HISS gives Ta4B7P (space group Cmmm) (close pair) an average DOS within approximately ±0.4 eV of the Fermi level of 0.296 states/eV per atom. r²SCAN+rVV10 gives a V_Lu[0] center (site 1 of 3) in Lu5Sn3O (space group Fmmm) (36-site supercell) an average DOS within approximately ±0.4 eV of the Fermi level of 0.428 states/eV per atom. DFT (r2SCAN) gives Y3Co (space group Pnma) an average DOS within approximately ±0.4 eV of the Fermi level of 1.069 states/eV per atom. N12 predicts that Fe3Se4 (space group R-3) (remark: doubtful: the average over energy may be far from the value at the Fermi level itself, and can even change the other way) has an average DOS within approximately ±0.4 eV of the Fermi level of 0.715 states/eV per atom and a spin polarization near the Fermi level of 0.36 %. DFT (LDA) predicts that TaNi2AlGe2 (space group I4mm) has an average DOS within approximately ±0.4 eV of the Fermi level of 0.414 states/eV per atom. DFT (PBEsol) predicts that a Pt_Fe center in full-Heusler FeCo2Ga (1 of 8 replaced) has an average DOS within approximately ±0.4 eV of the Fermi level of 0.528 states/eV per atom, a spin polarization near the Fermi level of -16.99 %, a total magnetic moment per cell of 38.06 μ_B and a highest spin magnetic moment among all atomic sites of 2.774 μ_B. hybrid DFT (HSE06) gives a V_Ni[0] center in filled β-Mn-type Mo3Ni2N (24-site supercell) (remark: doubtful: the average over energy may be far from the value at the Fermi level itself, and can even change the other way) an average DOS within approximately ±0.4 eV of the Fermi level of 0.456 states/eV per atom. DFT (LDA) predicts that an In_Sn center (site 1 of 2) in Ni8AgCu4Sn3 (space group Pmmm) (1 of 6 replaced) has an average DOS within approximately ±0.4 eV of the Fermi level of 0.497 states/eV per atom. DFT (PBEsol) gives V2Ga3Si (space group Fdd2) an average DOS within approximately ±0.4 eV of the Fermi level of 0.714 states/eV per atom. hybrid DFT (HSE06) gives an In_Al center in Sr2Pd4Zn3Al (space group P-4m2) (1 of 4 replaced) an average DOS within approximately ±0.4 eV of the Fermi level of 0.344 states/eV per atom. r²SCAN+D3(BJ)-ATM gives Ag6InSb (space group P4/mmm) an average DOS within approximately ±0.4 eV of the Fermi level of 0.255 states/eV per atom. hybrid DFT (HSE06) gives an Y_i[0] center in Y4FeGa12 (space group Im-3m) (34-site supercell) an average DOS within approximately ±0.4 eV of the Fermi level of 0.295 states/eV per atom, a spin polarization near the Fermi level of -7.98 % and a highest spin magnetic moment among all atomic sites of 2.569 μ_B.